DFT results

## CsCrP2S7 in C2
r2SCAN results
electron density of states mass: 8.1 m_e
effective density of conduction states at 300 K: 5.7e+20 per cm³
distance to the next conduction band of its spin: 0.02 eV
hole mass: 6.0 m_e
hole density of states mass: 5.8 m_e
effective density of valence states at 300 K: 3.5e+20 per cm³

## tetragonal Cd2Rb2CsCl7 in I4/mmm, No. 139
r2SCAN+rVV10 results
electron density of states mass: 0.53 m_e
effective density of conduction states at 300 K: 9.7e+18 per cm³
distance to the next conduction band: 1.12 eV
hole mass: 1.9 m_e
hole density of states mass: 8.9 m_e
effective density of valence states at 300 K: 6.6e+20 per cm³

## monoclinic PaAgLi2S4 in P2/m, No. 10
r2SCAN results
electron density of states mass: 11 m_e
effective density of conduction states at 300 K: 9.7e+20 per cm³
distance to the next conduction band: 0.13 eV
hole mass: 0.57 m_e
hole density of states mass: 0.70 m_e
effective density of valence states at 300 K: 1.5e+19 per cm³

## tetragonal RuK3O4F in I4/mcm, No. 140
r2SCAN results
electron density of states mass: 19 m_e
effective density of conduction states at 300 K: 2.1e+21 per cm³
distance to the next conduction band of its spin: 0.07 eV
hole mass: 48 m_e
hole density of states mass: 29 m_e
effective density of valence states at 300 K: 4e+21 per cm³

## monoclinic FeTeO3F in P21/c, No. 14
r2SCAN+U results
electron density of states mass: 16 m_e
effective density of conduction states at 300 K: 1.6e+21 per cm³
distance to the next conduction band of its spin: 0.00 eV
hole mass: 4.7 m_e
hole density of states mass: 6.9 m_e
effective density of valence states at 300 K: 4.5e+20 per cm³

## monoclinic SrBaRb2Br6 in P21/c, No. 14
r2SCAN+rVV10 results
electron density of states mass: 0.37 m_e
effective density of conduction states at 300 K: 5.6e+18 per cm³
distance to the next conduction band: 0.66 eV
hole mass: 5.6 m_e
hole density of states mass: 6.3 m_e
effective density of valence states at 300 K: 4e+20 per cm³

## monoclinic Np3RbO9 in Pm, No. 6
r2SCAN results
electron density of states mass: 2.4 m_e
effective density of conduction states at 300 K: 9.4e+19 per cm³
distance to the next conduction band of its spin: 0.03 eV
distance to the conduction bottom of the other spin: 0.11 eV
hole mass: 4.0 m_e
hole density of states mass: 3.7 m_e

## YbPO4 in I41/a
r2SCAN results
electron density of states mass: 31 m_e
effective density of conduction states at 300 K: 4.3e+21 per cm³
distance to the next conduction band of its spin: 0.00 eV
hole mass: 4.7 m_e
hole density of states mass: 6.9 m_e
effective density of valence states at 300 K: 4.6e+20 per cm³

## trigonal ReScBaO6 in P312, No. 149
r2SCAN results
electron density of states mass: 2.0 m_e
effective density of conduction states at 300 K: 6.9e+19 per cm³
distance to the next conduction band: 0.34 eV
hole mass: 1.5 m_e
hole density of states mass: 1.5 m_e
effective density of valence states at 300 K: 4.5e+19 per cm³

## LiNpBe2H8 in P-3m1
r2SCAN results
electron density of states mass: 0.98 m_e
effective density of conduction states at 300 K: 2.4e+19 per cm³
distance to the next conduction band of its spin: 0.00 eV
distance to the conduction bottom of the other spin: 0.65 eV
hole mass: 39 m_e
hole density of states mass: 24 m_e

## SrGdAgSe2S in Cmcm
r2SCAN+rVV10 results
electron density of states mass: 0.82 m_e
effective density of conduction states at 300 K: 1.9e+19 per cm³
distance to the next conduction band of its spin: 0.19 eV
hole mass: 0.88 m_e
hole density of states mass: 1.1 m_e
effective density of valence states at 300 K: 2.9e+19 per cm³

## hexagonal LuBa3B9O18 in P63/m, No. 176
r2SCAN results
electron density of states mass: 0.55 m_e
effective density of conduction states at 300 K: 1e+19 per cm³
distance to the next conduction band: 0.48 eV
hole mass: 6.1 m_e
hole density of states mass: 12 m_e
effective density of valence states at 300 K: 1e+21 per cm³

## monoclinic ZrBaGeO5 in C2/c, No. 15
r2SCAN results
electron density of states mass: 0.60 m_e
effective density of conduction states at 300 K: 1.2e+19 per cm³
distance to the next conduction band: 0.86 eV
hole mass: 1.4 m_e
hole density of states mass: 8.7 m_e
effective density of valence states at 300 K: 6.4e+20 per cm³

## monoclinic CaTiVP3O12 in Cc, No. 9
r2SCAN+U results
electron density of states mass: 13 m_e
effective density of conduction states at 300 K: 1.2e+21 per cm³
distance to the next conduction band of its spin: 0.00 eV
distance to the conduction bottom of the other spin: 0.04 eV
hole mass: 11 m_e
hole density of states mass: 7.5 m_e

## trigonal ZrK2As2O6 in P-3m1, No. 164
r2SCAN results
electron density of states mass: 2.6 m_e
effective density of conduction states at 300 K: 1.1e+20 per cm³
distance to the next conduction band: 0.48 eV
hole mass: 1.6 m_e
hole density of states mass: 1.6 m_e
effective density of valence states at 300 K: 5e+19 per cm³

## triclinic Re2O4Cl5 in P-1, No. 2
r2SCAN+rVV10 results
electron density of states mass: 19 m_e
effective density of conduction states at 300 K: 2.1e+21 per cm³
distance to the next conduction band of its spin: 0.02 eV
hole mass: 49 m_e
hole density of states mass: 18 m_e
effective density of valence states at 300 K: 1.9e+21 per cm³

## monoclinic NiZnF5 in P21/c, No. 14
r2SCAN+U results
electron density of states mass: 4.3 m_e
effective density of conduction states at 300 K: 2.3e+20 per cm³
distance to the next conduction band of its spin: 0.14 eV
hole mass: 11 m_e
hole density of states mass: 10 m_e
effective density of valence states at 300 K: 8.4e+20 per cm³

## monoclinic C16H14CdN6 in P21/c, No. 14
r2SCAN+rVV10 results
electron density of states mass: 9.5 m_e
effective density of conduction states at 300 K: 7.3e+20 per cm³
distance to the next conduction band: 0.00 eV
hole mass: 11 m_e
hole density of states mass: 12 m_e
effective density of valence states at 300 K: 1e+21 per cm³

## C16H8N6 in P21/c
r2SCAN+rVV10 results
electron density of states mass: 6.2 m_e
effective density of conduction states at 300 K: 3.9e+20 per cm³
distance to the next conduction band: 0.00 eV
hole density of states mass: 19 m_e
effective density of valence states at 300 K: 2.1e+21 per cm³
distance to the next valence band: 0.00 eV

## C9H27Ge4 in R-3
r2SCAN+rVV10 results
electron density of states mass: 1.3 m_e
effective density of conduction states at 300 K: 3.6e+19 per cm³
distance to the next conduction band: 0.21 eV
hole mass: 22 m_e
hole density of states mass: 18 m_e
effective density of valence states at 300 K: 1.9e+21 per cm³

## tetragonal Re2K4OCl10 in I4/mmm, No. 139
r2SCAN+rVV10 results
electron density of states mass: 15 m_e
effective density of conduction states at 300 K: 1.4e+21 per cm³
distance to the next conduction band of its spin: 0.00 eV
hole mass: 4.1 m_e
hole density of states mass: 7.4 m_e
effective density of valence states at 300 K: 5e+20 per cm³

## orthorhombic Cs3V4O14Te2Cl in Pnnm, No. 58
r2SCAN+U results
electron density of states mass: 11 m_e
effective density of conduction states at 300 K: 9e+20 per cm³
distance to the next conduction band of its spin: 0.00 eV
hole mass: 20 m_e
hole density of states mass: 17 m_e
effective density of valence states at 300 K: 1.7e+21 per cm³

## CsHg2UI6 in R-3
r2SCAN+U results
electron density of states mass: 23 m_e
effective density of conduction states at 300 K: 2.9e+21 per cm³
distance to the next conduction band of its spin: 0.00 eV
hole mass: 3.5 m_e
hole density of states mass: 3.2 m_e
effective density of valence states at 300 K: 1.5e+20 per cm³

## monoclinic CuCdSe2O6 in P21/c, No. 14
r2SCAN results
electron density of states mass: 18 m_e
effective density of conduction states at 300 K: 1.9e+21 per cm³
distance to the next conduction band of its spin: 0.00 eV
hole mass: 10 m_e
hole density of states mass: 5.6 m_e
effective density of valence states at 300 K: 3.4e+20 per cm³

## triclinic Ti4MnNiZnMgO12 in P1, No. 1
r2SCAN+U results
electron density of states mass: 13 m_e
effective density of conduction states at 300 K: 1.2e+21 per cm³
distance to the next conduction band of its spin: 0.01 eV
hole mass: 24 m_e
hole density of states mass: 17 m_e
effective density of valence states at 300 K: 1.8e+21 per cm³

## tetragonal PdLi2H4 in I4/mmm, No. 139
r2SCAN results
electron density of states mass: 0.58 m_e
effective density of conduction states at 300 K: 1.1e+19 per cm³
hole mass: 1.4 m_e
hole density of states mass: 3.6 m_e
effective density of valence states at 300 K: 1.7e+20 per cm³
distance to the next valence band: 0.47 eV

## hexagonal MoW3Se2S6 in P-6m2, No. 187
r2SCAN+rVV10 results
electron density of states mass: 1.3 m_e
effective density of conduction states at 300 K: 3.7e+19 per cm³
distance to the next conduction band: 0.34 eV
hole mass: 0.86 m_e
hole density of states mass: 1.0 m_e
effective density of valence states at 300 K: 2.5e+19 per cm³

## orthorhombic ZnAg2F4 in Pbam, No. 55
r2SCAN results
electron density of states mass: 0.48 m_e
effective density of conduction states at 300 K: 8.3e+18 per cm³
distance to the next conduction band: 1.59 eV
hole mass: 4.8 m_e
hole density of states mass: 6.5 m_e
effective density of valence states at 300 K: 4.1e+20 per cm³

## cubic CuAgRb2F6 in Fm-3m, No. 225
r2SCAN results
electron density of states mass: 4.9 m_e
effective density of conduction states at 300 K: 2.7e+20 per cm³
distance to the next conduction band of its spin: 0.01 eV
hole mass: 1.3 m_e
hole density of states mass: 2.7 m_e
effective density of valence states at 300 K: 1.1e+20 per cm³

## tetragonal calcium titanate (CaTiO3) in P4mm, No. 99
r2SCAN results
electron density of states mass: 1.3 m_e
effective density of conduction states at 300 K: 3.6e+19 per cm³
distance to the next conduction band: 0.91 eV
hole mass: 1.5 m_e
hole density of states mass: 3.0 m_e
effective density of valence states at 300 K: 1.3e+20 per cm³

## K2SnTe3O12 in R-3m
r2SCAN results
electron density of states mass: 0.32 m_e
effective density of conduction states at 300 K: 4.5e+18 per cm³
distance to the next conduction band: 4.08 eV
hole mass: 3.6 m_e
hole density of states mass: 9.9 m_e
effective density of valence states at 300 K: 7.9e+20 per cm³

## monoclinic MgPa2Sr3P6 in C2/m, No. 12
r2SCAN+rVV10 results
electron density of states mass: 1.1 m_e
effective density of conduction states at 300 K: 2.7e+19 per cm³
distance to the next conduction band: 0.22 eV
hole mass: 1.9 m_e
hole density of states mass: 6.7 m_e
effective density of valence states at 300 K: 4.3e+20 per cm³